We ran r2SCAN+rVV10 on monoclinic Al5CuTe8 (C2) and found that its elastic constant (C44) is 30.7 GPa, its elastic constant (C55) is 14.4 GPa, its elastic constant (C66) is 30.7 GPa, its elastic constant (C15) is -0.2 GPa, its elastic constant (C25) is 0.0 GPa and its elastic constant (C35) is 0.1 GPa.
When La4YCu5 (P4/mmm) is calculated with r²SCAN, the elastic constant (C11) is 89.6 GPa, the elastic constant (C12) is 42.4 GPa, the elastic constant (C13) is 44.2 GPa, the elastic constant (C33) is 95.0 GPa, the elastic constant (C44) is 22.0 GPa and the elastic constant (C66) is 25.8 GPa.
When Sc4InGeN2 (P-6m2) is calculated with r²SCAN, the elastic constant (C11) is 228 GPa, the elastic constant (C12) is 66.0 GPa, the elastic constant (C13) is 60.9 GPa, the elastic constant (C33) is 237 GPa and the elastic constant (C44) is 79.1 GPa.
When LaAu4In2 (I4/mmm) is calculated with r²SCAN, the elastic constant (C11) is 174 GPa, the elastic constant (C12) is 77.4 GPa, the elastic constant (C13) is 67.2 GPa, the elastic constant (C33) is 155 GPa, the elastic constant (C44) is 20.3 GPa and the elastic constant (C66) is 21.6 GPa.
When Sr2MnReO6 (P21/c) is calculated with r2SCAN+U, the elastic constant (C11) is 212 GPa, the elastic constant (C12) is 101 GPa, the elastic constant (C13) is 113 GPa, the elastic constant (C22) is 199 GPa, the elastic constant (C23) is 96.1 GPa and the elastic constant (C33) is 202 GPa.
When rhombohedral Bi4Se2S (R-3m) is calculated with r2SCAN+rVV10, the elastic constant (C11) is 83.2 GPa, the elastic constant (C12) is 29.2 GPa, the elastic constant (C13) is 27.5 GPa, the elastic constant (C33) is 36.3 GPa, the elastic constant (C44) is 22.8 GPa and the elastic constant (C14) is 12.7 GPa.
When monoclinic Cu2Pt2Ni (C2/m) is calculated with r²SCAN, the elastic constant (C44) is 81.7 GPa, the elastic constant (C55) is 55.7 GPa, the elastic constant (C66) is 91.3 GPa, the elastic constant (C15) is 38.4 GPa, the elastic constant (C25) is -5.1 GPa and the elastic constant (C35) is -20.9 GPa.
We ran r²SCAN on tetragonal Ca3Sr2Ba (P4/mmm) and found that its elastic constant (C11) is 14.1 GPa, its elastic constant (C12) is 14.9 GPa, its elastic constant (C13) is 10.5 GPa, its elastic constant (C33) is 15.6 GPa, its elastic constant (C44) is 10.8 GPa and its elastic constant (C66) is 13.9 GPa.